Relaxed structures from a DFT study of these cases:
- H2 adsorbed on amorphous WO3 with 4.1 OH per nm² (a model of tungsten's native oxide), carrying the product of O-H* + Mo(cht)(CO)3 → O-Mo(CO)3(cht·H)*
- the reaction Mo(CO)3(cht·H)* + H2 → MoH(CO)3(cht·H)* + H* (with that H on an atom that held the fragment) on amorphous WO3 with 4.1 OH per nm² (a model of tungsten's native oxide), carrying the product of O-H* + Mo(cht)(CO)3 → O-Mo(CO)3(cht·H)*
- the reaction Mo(CO)3(cht·H)* + H2 → MoH(CO)3* + cht·H2 on amorphous WO3 with 4.1 OH per nm² (a model of tungsten's native oxide), carrying the product of O-H* + Mo(cht)(CO)3 → O-Mo(CO)3(cht·H)*
- the reaction Mo(CO)3(cht·H)* + H2 → Mo(CO)2(cht·H)(H2)* + CO on amorphous WO3 with 4.1 OH per nm² (a model of tungsten's native oxide), carrying the product of O-H* + Mo(cht)(CO)3 → O-Mo(CO)3(cht·H)*

They can include metastable forms and reference structures, such as a clean host or a free molecule. Learned potentials proposed many of the starting structures, and made any amorphous part.

A slab (C10H16MoO78W24), relaxed in r2SCAN+rVV10 with the first 41 atoms held:
129
Lattice="13 0 0 -6.5 11.2583 0 0 0 30" pbc="T T F"
O 9.265 6.312 6
O 4.03 7.802 6.834
O 5.082 1.396 6.901
O 6.802 7.093 6.996
W 8.525 6.497 7.505
O 9.619 2.319 7.848
W 5.19 7.299 7.954
O -4.59 11.031 8.09
O 8.461 4.839 8.161
O -3.351 7.589 8.39
W 5.209 1.922 8.495
O -0.436 8.037 8.542
O 4.078 3.421 8.591
O 6.772 2.964 8.651
O 0 2.267 8.779
O 4.562 5.848 8.786
O 1.914 5.646 9.039
W 8.707 3.062 9.056
O 5.324 8.605 9.173
O 6.236 0.538 9.312
O -2.498 9.728 9.434
O 3.776 1.086 9.534
O 7.17 6.813 9.628
W -1.751 8.041 9.59
W 3.144 4.679 9.686
W -3.952 10.958 9.659
O -5.116 9.355 10.006
O -2.032 6.262 10.066
O 8.383 1.628 10.191
O 9.856 3.882 10.182
O 2.038 3.284 10.321
W 0.402 2.379 10.408
O 1.269 0.734 10.642
W 6.707 8.163 10.662
O -0.513 4.042 10.75
W 7.045 0.512 11.014
O 11.819 1.503 11.228
O 2.555 7.682 11.188
O 1.342 10.29 11.179
O 3.686 5.254 11.292
O -0.996 8.367 11.286
O 5.678 9.821 11.337
W -1.939 4.917 11.485
O 5.267 7.284 11.635
O 5.376 0.203 11.743
O -3.495 10.403 11.773
O 9.225 5.743 11.998
O 7.723 7.88 12.21
W 5.089 11.236 12.209
O -1 6.115 12.44
W 3.583 7.04 12.362
O 7.272 1.662 12.525
O 3.227 1.697 12.635
O 3.436 10.977 12.716
O 10.624 3.783 12.825
W 3.876 0.157 12.946
O 0.621 2.872 12.902
W -0.715 8.171 13.154
W 8.773 6.789 13.365
O -2.707 7.713 13.364
O 1.007 8.687 13.357
O 2.383 5.991 13.47
O 3.577 8.446 13.578
O 12.56 0.022 13.669
O -1.371 9.706 13.655
O 7.234 5.88 14.035
O 4.649 5.854 14.112
O 5.3 0.929 14.216
W 6.795 1.898 14.322
O 6.064 3.479 14.362
W 2.39 9.766 14.446
O 7.928 0.002 14.466
O 8.602 2.895 14.465
O -3.716 10.92 14.513
W 0.702 3.253 14.585
O 9.682 5.505 14.608
O 2.579 3.49 14.8
O -0.574 7.142 14.793
O 10.875 1.807 14.857
W 10.129 3.72 14.87
O -0.932 4.049 14.887
H -1.375 6.611 14.924
O -4.716 8.174 14.898
W 3.08 5.311 15.112
H 0.478 5.86 15.295
O 3.958 10.45 15.328
W 6.094 5.479 15.445
O 0.408 1.743 15.496
O 1.086 5.101 15.488
W -4.637 9.803 15.615
W 11.757 0.473 15.7
O 1.81 8.983 15.867
O 6.699 10.411 16.038
O 7.008 1.759 16.245
O 4.448 4.677 16.188
O 2.884 6.735 16.242
H 2.305 7.548 16.203
O 6.132 6.932 16.321
H 7.404 0.954 16.594
H 7.245 3.494 16.56
O 7.178 4.473 16.582
O 10.074 3.782 16.654
O -2.492 7.29 16.892
O -3.786 9.706 17.084
O 11.444 0.831 17.338
C -2.374 6.293 17.432
H 8.824 2.258 17.919
O 0.582 3.347 17.883
C -0.46 3.803 18.016
Mo -2.21 4.626 18.54
H 7.768 5.516 18.614
H 6.887 3.36 18.839
C 8.759 2.327 19.007
C 8.354 4.848 19.233
H 8.366 1.358 19.344
C -0.866 5.814 19.335
H 10.773 1.61 19.354
C 7.813 3.447 19.407
H 0.067 0.715 19.462
C 10.139 2.464 19.559
O -0.045 6.518 19.725
H 0.376 0.845 20.126
C 9.234 5.425 20.123
H -3.737 6.504 20.233
H 7.554 3.325 20.464
C 10.637 3.331 20.517
C 10.271 4.692 20.773
H -1.424 3.039 20.979
H -2.13 5.216 21.508

A slab (C10H16MoO78W24), relaxed in r2SCAN+rVV10 with the first 41 atoms held:
129
Lattice="13 0 0 -6.5 11.2583 0 0 0 30" pbc="T T F"
O 9.265 6.312 6
O 4.03 7.802 6.834
O 5.082 1.396 6.901
O 6.802 7.093 6.996
W 8.525 6.497 7.505
O 9.619 2.319 7.848
W 5.19 7.299 7.954
O -4.59 11.031 8.09
O 8.461 4.839 8.161
O -3.351 7.589 8.39
W 5.209 1.922 8.495
O -0.436 8.037 8.542
O 4.078 3.421 8.591
O 6.772 2.964 8.651
O 0 2.267 8.779
O 4.562 5.848 8.786
O 1.914 5.646 9.039
W 8.707 3.062 9.056
O 5.324 8.605 9.173
O 6.236 0.538 9.312
O -2.498 9.728 9.434
O 3.776 1.086 9.534
O 7.17 6.813 9.628
W -1.751 8.041 9.59
W 3.144 4.679 9.686
W -3.952 10.958 9.659
O -5.116 9.355 10.006
O -2.032 6.262 10.066
O 8.383 1.628 10.191
O 9.856 3.882 10.182
O 2.038 3.284 10.321
W 0.402 2.379 10.408
O 1.269 0.734 10.642
W 6.707 8.163 10.662
O -0.513 4.042 10.75
W 7.045 0.512 11.014
O 11.819 1.503 11.228
O 2.555 7.682 11.188
O 1.342 10.29 11.179
O 3.686 5.254 11.292
O -0.996 8.367 11.286
O 5.679 9.821 11.337
W -1.939 4.918 11.485
O 5.267 7.284 11.635
O 5.376 0.203 11.743
O -3.494 10.402 11.773
O 9.226 5.744 11.998
O 7.724 7.881 12.21
W 5.09 11.236 12.209
O -1 6.115 12.44
W 3.583 7.04 12.362
O 7.271 1.662 12.525
O 3.227 1.696 12.635
O 3.437 10.977 12.715
O 10.623 3.783 12.825
W 3.876 0.156 12.946
O 0.619 2.87 12.904
W -0.715 8.17 13.154
W 8.773 6.789 13.364
O -2.706 7.711 13.367
O 1.008 8.687 13.357
O 2.381 5.992 13.472
O 3.577 8.445 13.577
O 12.562 0.024 13.668
O -1.371 9.705 13.655
O 7.232 5.879 14.03
O 4.649 5.853 14.11
O 5.301 0.927 14.217
W 6.795 1.897 14.322
O 6.063 3.478 14.36
W 2.39 9.767 14.445
O 7.928 0.003 14.464
O 8.602 2.893 14.466
O -3.716 10.919 14.513
W 0.701 3.253 14.587
O 9.68 5.503 14.607
O 2.579 3.491 14.797
O -0.572 7.142 14.794
O 10.877 1.808 14.854
W 10.129 3.719 14.869
O -0.932 4.052 14.886
H -1.373 6.609 14.924
O -4.715 8.172 14.9
W 3.079 5.311 15.112
H 0.478 5.859 15.301
O 3.958 10.45 15.326
W 6.094 5.478 15.441
O 0.408 1.746 15.501
O 1.086 5.099 15.494
W -4.638 9.803 15.615
W 11.757 0.473 15.699
O 1.811 8.985 15.866
O 6.698 10.409 16.034
O 7.008 1.759 16.245
O 4.449 4.678 16.186
O 2.885 6.736 16.242
H 2.305 7.549 16.201
O 6.133 6.932 16.318
H 7.406 0.955 16.593
H 7.246 3.494 16.557
O 7.179 4.473 16.578
O 10.076 3.781 16.654
O -2.511 7.284 16.876
O -3.789 9.708 17.085
O 11.439 0.83 17.336
C -2.393 6.292 17.425
H 8.846 2.243 17.912
O 0.577 3.352 17.911
C -0.464 3.814 18.033
Mo -2.22 4.63 18.543
H 7.745 5.488 18.616
H 6.894 3.321 18.827
C 8.778 2.31 19
C 8.338 4.826 19.234
H 8.395 1.336 19.334
H 10.8 1.618 19.347
C -0.889 5.832 19.337
C 7.816 3.417 19.4
C 10.155 2.464 19.554
O -0.074 6.544 19.725
C 9.213 5.411 20.124
H 9.233 6.491 20.233
H 7.554 3.287 20.455
C 10.638 3.333 20.519
C 10.257 4.688 20.775
H -1.42 3.054 20.983
H -2.15 5.218 21.511
H 0.569 4.809 21.994
H 0.288 4.462 22.587

A slab (C10H14MoO78W24), relaxed in r2SCAN+rVV10 with the first 41 atoms held:
127
Lattice="13 0 0 -6.5 11.2583 0 0 0 30" pbc="T T F"
O 9.265 6.312 6
O 4.03 7.802 6.834
O 5.082 1.396 6.901
O 6.802 7.093 6.996
W 8.525 6.497 7.505
O 9.619 2.319 7.848
W 5.19 7.299 7.954
O -4.59 11.031 8.09
O 8.461 4.839 8.161
O -3.351 7.589 8.39
W 5.209 1.922 8.495
O -0.436 8.037 8.542
O 4.078 3.421 8.591
O 6.772 2.964 8.651
O 0 2.267 8.779
O 4.562 5.848 8.786
O 1.914 5.646 9.039
W 8.707 3.062 9.056
O 5.324 8.605 9.173
O 6.236 0.538 9.312
O -2.498 9.728 9.434
O 3.776 1.086 9.534
O 7.17 6.813 9.628
W -1.751 8.041 9.59
W 3.144 4.679 9.686
W -3.952 10.958 9.659
O -5.116 9.355 10.006
O -2.032 6.262 10.066
O 8.383 1.628 10.191
O 9.856 3.882 10.182
O 2.038 3.284 10.321
W 0.402 2.379 10.408
O 1.269 0.734 10.642
W 6.707 8.163 10.662
O -0.513 4.042 10.75
W 7.045 0.512 11.014
O 11.819 1.503 11.228
O 2.555 7.682 11.188
O 1.342 10.29 11.179
O 3.686 5.254 11.292
O -0.996 8.367 11.286
O 5.695 9.821 11.366
W -1.938 4.922 11.486
O 5.258 7.283 11.636
O 5.372 0.192 11.731
O -3.5 10.397 11.767
O 9.223 5.754 11.986
O 7.71 7.863 12.211
W 5.104 11.245 12.227
O -1.003 6.118 12.448
W 3.582 7.042 12.363
O 7.237 1.695 12.496
O 3.214 1.701 12.604
O 3.448 10.986 12.724
O 10.618 3.78 12.813
W 3.869 0.167 12.929
O 0.606 2.877 12.961
W -0.709 8.176 13.158
O 1.012 8.688 13.34
W 8.779 6.781 13.37
O -2.71 7.71 13.389
O 2.41 5.981 13.498
O 3.575 8.449 13.577
O -1.374 9.71 13.65
O 12.559 0.063 13.695
O 7.236 5.87 14.082
O 5.285 0.957 14.178
O 4.67 5.882 14.179
W 6.793 1.913 14.302
O 7.909 0.004 14.421
O 8.593 2.855 14.414
O 6.074 3.503 14.423
W 2.392 9.781 14.437
O -3.73 10.94 14.497
W 0.682 3.273 14.641
O 9.656 5.484 14.573
O 2.572 3.506 14.845
O -0.54 7.185 14.812
O 10.868 1.82 14.916
W 10.116 3.695 14.858
O -0.958 4.065 14.92
O 8.254 8.195 14.88
H -1.372 6.769 15.08
W 3.083 5.321 15.151
O 3.947 10.467 15.341
H 0.47 5.873 15.352
O 1.081 5.113 15.534
W 6.107 5.461 15.482
O 0.389 1.783 15.586
W -4.649 9.821 15.599
W 11.75 0.477 15.757
O 1.798 9.003 15.854
O 6.692 10.425 16.058
O 6.949 1.693 16.207
O 4.455 4.688 16.239
H 2.292 7.562 16.225
O 2.881 6.756 16.264
O 6.207 6.892 16.388
H 7.181 0.82 16.539
O 9.899 3.837 16.615
H 7.139 3.456 16.662
O 7.217 4.434 16.697
O -2.569 7.292 16.771
C -3.236 6.435 17.137
O -3.776 9.71 17.052
O 11.418 0.817 17.389
H 8.72 1.698 17.59
Mo 9.031 4.913 18.237
H 5.36 2.107 18.498
C 8.703 1.572 18.675
H 6.925 0.361 18.775
H 9.324 0.689 18.856
C 6.29 2.38 18.984
C 8.025 6.464 18.991
C 7.295 1.295 19.206
H 5.61 4.344 19.199
C -2.424 5.435 19.247
C 9.406 2.714 19.339
H 10.483 2.589 19.404
C 6.43 3.656 19.379
O 7.476 7.399 19.364
O -1.489 5.776 19.838
C 7.568 4.215 20.082
C 8.85 3.633 20.23
H 7.381 1.112 20.285
H 7.329 4.998 20.793
H 9.494 4.079 20.979

A slab (C3H6MoO78W24), relaxed in r2SCAN+rVV10 with the first 41 atoms held:
112
Lattice="13 0 0 -6.5 11.2583 0 0 0 30" pbc="T T F"
O 9.265 6.312 6
O 4.03 7.802 6.834
O 5.082 1.396 6.901
O 6.802 7.093 6.996
W 8.525 6.497 7.505
O 9.619 2.319 7.848
W 5.19 7.299 7.954
O -4.59 11.031 8.09
O 8.461 4.839 8.161
O -3.351 7.589 8.39
W 5.209 1.922 8.495
O -0.436 8.037 8.542
O 4.078 3.421 8.591
O 6.772 2.964 8.651
O 0 2.267 8.779
O 4.562 5.848 8.786
O 1.914 5.646 9.039
W 8.707 3.062 9.056
O 5.324 8.605 9.173
O 6.236 0.538 9.312
O -2.498 9.728 9.434
O 3.776 1.086 9.534
O 7.17 6.813 9.628
W -1.751 8.041 9.59
W 3.144 4.679 9.686
W -3.952 10.958 9.659
O -5.116 9.355 10.006
O -2.032 6.262 10.066
O 8.383 1.628 10.191
O 9.856 3.882 10.182
O 2.038 3.284 10.321
W 0.402 2.379 10.408
O 1.269 0.734 10.642
W 6.707 8.163 10.662
O -0.513 4.042 10.75
W 7.045 0.512 11.014
O 11.819 1.503 11.228
O 2.555 7.682 11.188
O 1.342 10.29 11.179
O 3.686 5.254 11.292
O -0.996 8.367 11.286
O 5.711 9.84 11.315
W -1.937 4.923 11.474
O 5.267 7.299 11.638
O 5.397 0.175 11.781
O -3.494 10.449 11.808
O 9.227 5.749 12.011
O 7.744 7.883 12.187
W 5.138 11.235 12.222
W 3.576 7.021 12.358
O 7.185 1.744 12.476
O -1.008 6.124 12.452
O 3.323 1.714 12.722
O 3.484 10.936 12.664
O 10.633 3.781 12.791
W 3.91 0.142 13
O 0.578 2.847 12.963
W -0.74 8.131 13.173
W 8.735 6.784 13.369
O -2.727 7.685 13.45
O 0.988 8.621 13.355
O 2.341 5.976 13.452
O 3.566 8.408 13.584
O -1.381 9.684 13.653
O 6.121 11.208 13.693
O 7.187 5.89 13.991
O 4.61 5.806 14.06
O 5.392 0.897 14.336
W 6.874 1.9 14.305
O 8.64 2.834 14.289
O 1.444 11.239 14.308
O 6.097 3.457 14.429
W 2.368 9.736 14.41
O 10.951 1.765 14.606
W 0.654 3.266 14.639
O 9.61 5.463 14.649
O -3.719 10.924 14.554
O 2.532 3.494 14.82
W 10.117 3.706 14.824
O 8.147 8.239 14.811
O -0.986 4.088 14.916
O -0.594 7.166 14.857
W 3.039 5.318 15.096
H -1.422 6.728 15.102
O 3.961 10.423 15.244
W 6.049 5.519 15.43
H 0.433 5.859 15.371
O 1.053 5.101 15.535
W 11.707 0.479 15.622
O 0.355 1.799 15.613
W -4.71 9.82 15.614
O 1.765 9.045 15.863
O 6.663 10.513 16.148
O 4.42 4.713 16.176
O 2.861 6.783 16.165
O 6.034 7.018 16.217
H 2.256 7.571 16.207
O 7.425 1.749 16.27
H 7.302 3.634 16.55
O 9.902 3.446 16.564
O 7.184 4.602 16.577
H 6.802 1.196 16.76
O -3.804 9.567 17.023
O 11.007 0.965 17.134
Mo 9.258 2.015 18
C 8.63 0.248 18.622
C 7.796 3.02 18.863
H 10.626 2.506 18.951
O 1.803 10.459 18.954
O 6.98 3.572 19.452
C 9.755 1.981 19.857
O 9.969 1.957 21

A slab (C3H6MoO78W24), relaxed in r2SCAN+rVV10 with the first 41 atoms held:
112
Lattice="13 0 0 -6.5 11.2583 0 0 0 30" pbc="T T F"
O 9.265 6.312 6
O 4.03 7.802 6.834
O 5.082 1.396 6.901
O 6.802 7.093 6.996
W 8.525 6.497 7.505
O 9.619 2.319 7.848
W 5.19 7.299 7.954
O -4.59 11.031 8.09
O 8.461 4.839 8.161
O -3.351 7.589 8.39
W 5.209 1.922 8.495
O -0.436 8.037 8.542
O 4.078 3.421 8.591
O 6.772 2.964 8.651
O 0 2.267 8.779
O 4.562 5.848 8.786
O 1.914 5.646 9.039
W 8.707 3.062 9.056
O 5.324 8.605 9.173
O 6.236 0.538 9.312
O -2.498 9.728 9.434
O 3.776 1.086 9.534
O 7.17 6.813 9.628
W -1.751 8.041 9.59
W 3.144 4.679 9.686
W -3.952 10.958 9.659
O -5.116 9.355 10.006
O -2.032 6.262 10.066
O 8.383 1.628 10.191
O 9.856 3.882 10.182
O 2.038 3.284 10.321
W 0.402 2.379 10.408
O 1.269 0.734 10.642
W 6.707 8.163 10.662
O -0.513 4.042 10.75
W 7.045 0.512 11.014
O 11.819 1.503 11.228
O 2.555 7.682 11.188
O 1.342 10.29 11.179
O 3.686 5.254 11.292
O -0.996 8.367 11.286
O 5.69 9.846 11.318
W -1.937 4.926 11.46
O 5.266 7.301 11.639
O 5.378 0.184 11.746
O -3.501 10.406 11.779
O 9.225 5.747 12.007
O 7.732 7.872 12.197
W 5.126 11.24 12.229
O -1.012 6.113 12.447
W 3.577 7.035 12.365
O 7.242 1.675 12.507
O 3.257 1.7 12.629
O 3.474 10.953 12.704
O 10.604 3.754 12.763
W 3.883 0.153 12.948
O 0.642 2.818 12.855
W -0.734 8.148 13.174
W 8.748 6.785 13.369
O -2.72 7.694 13.421
O 0.996 8.658 13.375
O 2.374 5.995 13.469
O 3.575 8.44 13.582
O -1.381 9.695 13.647
O 6.127 11.189 13.691
O 4.654 5.845 14.113
O 7.244 5.866 14.055
O 5.317 0.924 14.236
W 6.805 1.906 14.323
O 8.627 2.859 14.393
O 6.083 3.489 14.356
W 2.37 9.751 14.433
O 1.427 11.246 14.405
W 0.715 3.257 14.532
O -3.726 10.93 14.515
O 10.972 1.749 14.582
O 9.678 5.464 14.624
O 2.594 3.505 14.718
W 10.155 3.697 14.757
O -0.912 4.081 14.766
O -0.595 7.164 14.837
O 8.18 8.226 14.822
H -1.402 6.664 15.036
W 3.086 5.309 15.11
O 3.967 10.467 15.319
H 0.48 5.801 15.415
O 0.429 1.789 15.497
O 1.103 5.049 15.549
W 6.094 5.472 15.477
W 11.756 0.487 15.604
W -4.674 9.82 15.6
O 1.808 9.025 15.883
O 6.698 10.504 16.129
O 7.074 1.778 16.231
O 4.44 4.673 16.194
O 2.88 6.757 16.203
H 2.286 7.552 16.229
O 6.106 6.954 16.296
O 10.174 3.501 16.538
O 7.159 4.487 16.636
H 7.029 0.947 16.715
H 7.196 3.506 16.671
O -3.753 9.595 17.005
O 11.283 1.091 17.176
Mo 10.213 2.528 18.355
C 8.613 1.632 18.936
C 9.247 4.064 19.15
O 7.637 1.096 19.238
H 10.408 1.292 19.532
O 8.684 4.933 19.637
C 11.122 2.621 20.063
O -1.308 2.709 21.063

A slab (C10H16MoO78W24), relaxed in r2SCAN+rVV10 with the first 41 atoms held:
129
Lattice="13 0 0 -6.5 11.2583 0 0 0 30" pbc="T T F"
O 9.265 6.312 6
O 4.03 7.802 6.834
O 5.082 1.396 6.901
O 6.802 7.093 6.996
W 8.525 6.497 7.505
O 9.619 2.319 7.848
W 5.19 7.299 7.954
O -4.59 11.031 8.09
O 8.461 4.839 8.161
O -3.351 7.589 8.39
W 5.209 1.922 8.495
O -0.436 8.037 8.542
O 4.078 3.421 8.591
O 6.772 2.964 8.651
O 0 2.267 8.779
O 4.562 5.848 8.786
O 1.914 5.646 9.039
W 8.707 3.062 9.056
O 5.324 8.605 9.173
O 6.236 0.538 9.312
O -2.498 9.728 9.434
O 3.776 1.086 9.534
O 7.17 6.813 9.628
W -1.751 8.041 9.59
W 3.144 4.679 9.686
W -3.952 10.958 9.659
O -5.116 9.355 10.006
O -2.032 6.262 10.066
O 8.383 1.628 10.191
O 9.856 3.882 10.182
O 2.038 3.284 10.321
W 0.402 2.379 10.408
O 1.269 0.734 10.642
W 6.707 8.163 10.662
O -0.513 4.042 10.75
W 7.045 0.512 11.014
O 11.819 1.503 11.228
O 2.555 7.682 11.188
O 1.342 10.29 11.179
O 3.686 5.254 11.292
O -0.996 8.367 11.286
O 5.679 9.821 11.337
W -1.939 4.917 11.486
O 5.267 7.285 11.635
O 5.376 0.203 11.741
O -3.495 10.404 11.77
O 9.224 5.743 12
O 7.724 7.882 12.211
W 5.091 11.236 12.21
O -1.001 6.115 12.442
W 3.583 7.039 12.362
O 7.27 1.662 12.525
O 3.23 1.701 12.627
O 3.438 10.977 12.716
O 10.623 3.783 12.826
W 3.875 0.161 12.941
O 0.615 2.87 12.906
W -0.717 8.171 13.155
W 8.771 6.789 13.365
O -2.708 7.71 13.367
O 1.005 8.686 13.359
O 2.379 5.992 13.469
O 3.575 8.444 13.578
O 12.562 0.022 13.669
O -1.375 9.706 13.652
O 7.23 5.882 14.032
O 4.645 5.851 14.108
O 5.298 0.928 14.216
W 6.793 1.897 14.322
O 6.062 3.478 14.359
W 2.39 9.767 14.446
O 7.928 0.002 14.465
O 8.601 2.891 14.464
O -3.726 10.926 14.502
W 0.697 3.253 14.589
O 9.676 5.501 14.609
O 2.574 3.49 14.799
O -0.578 7.147 14.799
O 10.875 1.806 14.857
W 10.126 3.718 14.872
O -0.937 4.05 14.892
H -1.383 6.625 14.939
O -4.712 8.175 14.904
W 3.075 5.311 15.11
H 0.472 5.861 15.296
O 3.959 10.448 15.326
W 6.089 5.478 15.441
O 0.406 1.745 15.503
O 1.081 5.102 15.489
W -4.634 9.809 15.611
W 11.758 0.471 15.7
O 1.811 8.985 15.867
O 6.702 10.409 16.038
O 7.007 1.76 16.245
O 4.444 4.675 16.183
O 2.883 6.735 16.241
H 2.305 7.549 16.201
O 6.121 6.931 16.318
H 7.406 0.956 16.593
H 7.244 3.494 16.557
O 7.174 4.473 16.577
O 10.068 3.775 16.657
O -2.548 7.269 16.893
O -3.767 9.728 17.073
O 11.439 0.825 17.337
C -2.428 6.28 17.446
H 8.884 2.188 17.91
O 0.566 3.367 17.906
C -0.477 3.821 18.036
Mo -2.24 4.615 18.557
H 7.715 5.413 18.625
H 6.907 3.227 18.81
H 7.242 7.872 18.819
H 7.857 8.29 18.811
C 8.807 2.252 18.998
C 8.316 4.758 19.242
H 8.442 1.269 19.328
H 10.839 1.599 19.355
C 7.82 3.338 19.393
C -0.924 5.824 19.367
C 10.178 2.432 19.561
O -0.119 6.54 19.767
C 9.173 5.356 20.14
H 9.167 6.436 20.252
H 7.548 3.197 20.445
C 10.641 3.308 20.529
C 10.231 4.654 20.79
H -1.415 3.045 20.996
H -2.191 5.194 21.53

A slab (C10H16MoO78W24), relaxed in r2SCAN+rVV10 with the first 41 atoms held:
129
Lattice="13 0 0 -6.5 11.2583 0 0 0 30" pbc="T T F"
O 9.265 6.312 6
O 4.03 7.802 6.834
O 5.082 1.396 6.901
O 6.802 7.093 6.996
W 8.525 6.497 7.505
O 9.619 2.319 7.848
W 5.19 7.299 7.954
O -4.59 11.031 8.09
O 8.461 4.839 8.161
O -3.351 7.589 8.39
W 5.209 1.922 8.495
O -0.436 8.037 8.542
O 4.078 3.421 8.591
O 6.772 2.964 8.651
O 0 2.267 8.779
O 4.562 5.848 8.786
O 1.914 5.646 9.039
W 8.707 3.062 9.056
O 5.324 8.605 9.173
O 6.236 0.538 9.312
O -2.498 9.728 9.434
O 3.776 1.086 9.534
O 7.17 6.813 9.628
W -1.751 8.041 9.59
W 3.144 4.679 9.686
W -3.952 10.958 9.659
O -5.116 9.355 10.006
O -2.032 6.262 10.066
O 8.383 1.628 10.191
O 9.856 3.882 10.182
O 2.038 3.284 10.321
W 0.402 2.379 10.408
O 1.269 0.734 10.642
W 6.707 8.163 10.662
O -0.513 4.042 10.75
W 7.045 0.512 11.014
O 11.819 1.503 11.228
O 2.555 7.682 11.188
O 1.342 10.29 11.179
O 3.686 5.254 11.292
O -0.996 8.367 11.286
O 5.679 9.821 11.336
W -1.939 4.917 11.485
O 5.267 7.284 11.635
O 5.376 0.203 11.743
O -3.495 10.402 11.773
O 9.225 5.743 11.998
O 7.724 7.881 12.211
W 5.09 11.236 12.209
O -1 6.115 12.44
W 3.583 7.04 12.362
O 7.271 1.662 12.525
O 3.227 1.696 12.636
O 3.438 10.977 12.715
O 10.623 3.783 12.825
W 3.876 0.156 12.946
O 0.618 2.87 12.904
W -0.715 8.169 13.154
W 8.772 6.789 13.364
O -2.707 7.711 13.366
O 1.007 8.686 13.357
O 2.381 5.992 13.471
O 3.576 8.445 13.578
O 12.562 0.024 13.668
O -1.371 9.704 13.655
O 7.232 5.879 14.03
O 4.648 5.853 14.11
O 5.301 0.927 14.217
W 6.795 1.897 14.322
O 6.062 3.478 14.36
W 2.39 9.766 14.445
O 7.928 0.002 14.463
O 8.602 2.892 14.465
O -3.716 10.917 14.513
W 0.7 3.253 14.587
O 9.679 5.502 14.608
O 2.578 3.491 14.798
O -0.573 7.142 14.795
O 10.877 1.807 14.853
W 10.129 3.718 14.869
O -0.933 4.051 14.888
H -1.376 6.613 14.928
O -4.713 8.17 14.903
W 3.078 5.311 15.112
H 0.477 5.858 15.301
O 3.958 10.45 15.326
W 6.093 5.478 15.441
O 0.408 1.745 15.5
O 1.085 5.099 15.494
W -4.637 9.802 15.616
W 11.757 0.472 15.698
O 1.81 8.985 15.866
O 6.697 10.407 16.032
O 7.007 1.759 16.245
O 4.448 4.678 16.186
O 2.884 6.736 16.241
H 2.304 7.549 16.201
O 6.132 6.931 16.319
H 7.402 0.953 16.593
H 7.244 3.494 16.556
O 7.177 4.472 16.577
O 10.074 3.779 16.654
O -2.511 7.282 16.884
O -3.79 9.71 17.087
O 11.441 0.831 17.335
C -2.397 6.289 17.433
H 8.849 2.232 17.907
O 0.57 3.352 17.905
C -0.469 3.813 18.033
Mo -2.227 4.625 18.547
H 7.734 5.474 18.619
H 6.891 3.303 18.82
C 8.777 2.297 18.996
C 8.329 4.812 19.236
H 8.395 1.321 19.326
H 10.8 1.609 19.347
C 7.812 3.401 19.395
C -0.902 5.828 19.351
C 10.152 2.453 19.554
O -0.096 6.545 19.747
C 9.201 5.397 20.128
H 9.217 6.476 20.239
H 7.546 3.267 20.449
C 10.631 3.322 20.521
H 1.327 3.529 20.834
C 10.246 4.676 20.779
H -1.428 3.044 20.987
H 1.117 4.164 21.155
H -2.166 5.205 21.519
